Computed values

A nanosheet of lead tin selenide (Pb₅SnSe₆) (Amm2, #38) (2-layer stack) was studied in HSE06 hybrid DFT (remark: doubtful), where its VBM depth below vacuum equals 4.41 eV.
Within DFT-LDA, the Ti₅C₄O(001) surface (Immm, #71) (15.2 Å thick film) is found to have an electron work function of 3.82 eV.
Within HSE06 hybrid DFT, lanthanum samarium nitride (La₃SmN₄) (Pm-3m, #221) (remark: doubtful: the run may have ended in a false, metastable or unconverged electronic or spin state) is found to have a theoretical E_gap of 0.00 eV.
Within DFT (PBEsol), YZrBi (I4/mmm) is found to have a density of electronic states g(E) within roughly 0.4 eV on either side of the Fermi level of 0.902 states/eV per atom.
Within MACE-MPA-0 (machine-learned potential), La2Zn2SiGe (C2221) is found to have a mean atomic volume of 22.9 A^3/atom.
Within MACE-MPA-0 (machine-learned potential), willemite (zinc orthosilicate) is found to have a formation energy per atom of -2.20 eV atom⁻¹. In the lab, Zn2SiO4 (R-3) shows a formation enthalpy of -1636.7 kJ/mol, or -2.4233 eV/atom (298 K).
the caesium metavanadate(010) surface (Pbcm, #57) (6.1 Å thick film) was studied in DFT-LDA, where its surface energy per unit area equals 0.35 J m⁻².
Within AM05, yttrium platinum borocarbide (I4/mmm, #139) is found to have a density of electronic states g(E) within roughly 0.4 eV on either side of the Fermi level of 0.317 states/eV per atom.
Within BLYP, the (110) surface of magnesium hafnium sulfide (MgHf₂S₄) (C2/m, #12) (10.2 Å thick film) is found to have a density of electronic states g(E) within roughly 0.2 eV on either side of the Fermi level of 0.390 states/eV per atom.
Within DFT-LDA, the (100) surface of zirconium cobalt germanide (ZrCoGe) (P4/nmm, #129) (9.5 Å thick film) (remark: doubtful: it includes the strain energy of another functional's geometry) is found to have a surface energy per unit area of 2.30 J m⁻².
Rb_Ba in Ba₂ZnSi₂O₇ (C2/c, #15) (x_Rb = 12.5%) was studied in r2SCAN+rVV10, where its total spin moment per cell equals 1 μ_B and its maximum atom-resolved spin moment equals 0.118 μ_B.
Within r2SCAN meta-GGA, C_N (site 5 of 6) in hafnium zirconium niobium nitride (HfZr₄NbN₆) (P3m1, #156) (substituted fraction x = 1/18) (remark: doubtful) is found to have an energy of substitution of 0.94 eV.
Ti_V (site 1 of 3) in intermetallic V₃RuRh₄ (Amm2, #38) (substituted fraction x = 1/12) was studied in r2SCAN meta-GGA (remark: doubtful: the cells may be in different spin or electronic states, so their differences needn't come from the stated change), where its energy of substitution equals -1.06 eV.
BaMgSiS₄ (P2₁/m, #11) was studied in DD-r2SCANH, where its theoretical maximum bandgap in the neighbourhood of the Fermi energy equals 4.398 eV and its theoretical HOMO-LUMO gap equals 4.398 eV.
Neutral Ni_P in uranium nickel phosphide (UNi₂P₂) (I4/mmm, #139) (25 atoms per supercell) was studied in DFT (PBEsol), where its average outward displacement of the defect's nearest neighbors equals -0.008 Å and its greatest distance moved by any host atom equals 0.079 Å.
SrY3Au4Al4 (Pm) was studied in DFT (PBEsol), where its theoretical E_gap equals 0.00 eV.
Within HSE06 hybrid DFT, a (0001) thin film of intermetallic Au₂In₃ (~13 Å thick, outermost In replaced by Sn) is found to have a density of electronic states g(E) within roughly 0.2 eV on either side of the Fermi level of 0.389 states/eV per atom.
calcium iridium gallium silicide (CaIr₂GaSi) (P4/nmm, #129) was studied in DFT (PBEsol), where its density of electronic states g(E) within roughly 0.2 eV on either side of the Fermi level equals 0.321 states/eV per atom, its Voigt–Reuss–Hill shear modulus equals 56.11 GPa, its VRH-averaged elastic modulus E equals 150.4 GPa, its elastic tensor component C11 equals 228.6 GPa, its elastic tensor component C12 equals 109.3 GPa and its elastic tensor component C13 equals 126.1 GPa.
Within HSE06 hybrid DFT, the intermetallic Co₃Pt₂Al(110) surface (P4/mmm, #123) (7.6 Å thick film) (remark: doubtful: it includes the strain energy of another functional's geometry) is found to have a surface energy per unit area of 1.33 J m⁻².
scandium zirconium niobium carbide (ScZr₂NbC₄) (Imma, #74) was studied in mBEEF (remark: doubtful: it includes the strain energy of another functional's geometry), where its formation energy per atom equals -0.80 eV atom⁻¹.
Neutral V_Sb (site 1 of 2) in B₂PSb (R3m, #160) (32 atoms per supercell) was studied in r2SCAN+D3(BJ), where its total spin moment per cell equals 1 μ_B and its maximum atom-resolved spin moment equals 0.360 μ_B.
Within HSE06 hybrid DFT, neutral V_Mg (next to 2 Al, 6 Ga and 4 Mg) in intermetallic Mg₆Ga₅Al (Immm, #71) (36-atom supercell, elemental reference states) (remark: doubtful: it includes the strain energy of another functional's geometry) is found to have a formation energy E_f of 0.63 eV.
Within DFT-LDA, the intermetallic NiCu₂(10-10) surface (P-3m1, #164) (10.8 Å thick film) is found to have a density of electronic states g(E) within roughly 0.2 eV on either side of the Fermi level of 0.688 states/eV per atom.
The (11-20) surface of IrCo3Ni (R3m) (5.1 Å film) was studied in DFT-LDA, where its net magnetic moment μ equals 1.19 μ_B/atom.
A neutral Cl-on-Os antisite in OsTlCl6 (R-3m) (32-atom cell, from the pure elements) was studied in DFT (PBEsol), where its formation energy E_f equals 5.25 eV.
Within OFR2, the intermetallic Hf₂Zn₂Ga(100) surface (P4/mbm, #127) (12.8 Å thick film) (remark: doubtful: it includes the strain energy of another functional's geometry) is found to have a surface energy per unit area of 1.88 J m⁻².
The (010) surface of In2Al3P3As2 (Imm2) (8.1 Å film) was studied in HSE06 hybrid DFT, where its mean NN distance equals 2.417 Å, its film thickness measured between the outermost atomic centers equals 6.680 Å and its closest atom–atom distance equals 2.338 Å.
Within r2SCAN meta-GGA, Al substituting for Ni in FePtNi2 (P4/mmm) (1 in 16) is found to have a density of electronic states g(E) within roughly 0.4 eV on either side of the Fermi level of 0.634 states/eV per atom, a spin polarization around the Fermi energy of -61.44 %, a total spin moment per cell of 40.01 μ_B and a maximum atom-resolved spin moment of 3.296 μ_B.
Ti substituting for Ta in TaMn2Ga (Fm-3m) (1 in 8) was studied in r2SCAN meta-GGA (remark: doubtful), where its density of electronic states g(E) within roughly 0.4 eV on either side of the Fermi level equals 0.588 states/eV per atom, its spin polarization around the Fermi energy equals -5.75 %, its total spin moment per cell equals 39.79 μ_B and its maximum atom-resolved spin moment equals 3.199 μ_B.
C15 PuAl₂ was studied in DFT (PBEsol), where its maximum atom-resolved spin moment equals 4.889 μ_B.
Within r2SCAN meta-GGA, the manganese aluminum(101) surface (P4/mmm, #123) (8.5 Å thick film) is found to have an electron work function of 4.73 eV.
The (100) surface of barium magnesium silicide (BaMg₂Si₂) (I4/mmm, #139) (6.9 Å thick film) was studied in DFT (PBEsol), where its surface energy per unit area equals 1.00 J m⁻².